| formula | symmetry | method | result |
|---|---|---|---|
| Sc2NbB6 | P6/mmm | OFR2 | volume per atom 9.6 Å³/atom |
| Cu3Mg3Y | P63/m, #176 | r²SCAN+SOC | computed bandgap 0.00 eV |